Crystal	Space group	Case	Functional	Ionisation energy by DD-RSH-CAM at the most stable face [eV]	Electron affinity by DD-RSH-CAM [eV]
AlBaGeN$_{3}$	Pmc2$_{1}$	(110) facet	DD-RSH-CAM, as a correction to r²SCAN	3.29	-0.60